DFT results

Compound; Space group; Method; Remark; net magnetization [Bohr magnetons per atom]
La3MnFe2C6; Amm2; r²SCAN; -; 0.00
CaCu3Ge4O12; Im-3; r2SCAN+U; -; 0.15
KWN2; I-42d; r²SCAN; -; 0.00
Na3Co4Sn13; Pm-3n; r²SCAN; -; 0.00
NiPd2F6; P2_1; r2SCAN+U; -; 0.00
SrMnWO6; P2_1/m; r2SCAN+U; the magnetic order is undecided; 0.33
SrSc3As3; C2/m; r²SCAN; the magnetic order is undecided; 0.03
HfTi; Pm-3m; GGA-PBEsol; -; 0.00
Ba4CuO4; Cmcm; r²SCAN; -; 0.00
Ti3V2N5; P6_3/mmc; GGA-PBEsol; -; 0.00
SiBI7; R3; r²SCAN; -; 0.00
Ti3Mn2H2; I4/mmm; GGA-PBEsol; the magnetic order is undecided; 0.09
RhZn3Sb3; P-31m; r2SCAN+rVV10; -; 0.00
VBe2; Fd-3m; r²SCAN; the magnetic order is undecided; 0.00
HfVO3; R3c; r2SCAN+U; -; 0.00
FeIr2B; P63/mmc; r²SCAN; -; 0.87
RbBC8; P-62m; r²SCAN; -; 0.00
ThCr2Si2-type BaCo2As2; I4/mmm; r²SCAN; -; 0.00
MgZrSe3; R-3; r2SCAN+rVV10; -; 0.00
HgFeVO4; F-43m; r2SCAN+U; -; 0.00
CoPd3Se; P2_1; r²SCAN; -; 0.00
Mn3GaO6; Ia-3; r2SCAN+U; -; 0.00
BeNiHfS4; I4/mcm; r2SCAN+rVV10; -; 0.00
LaAuRuO4; Pbam; r²SCAN; -; 0.00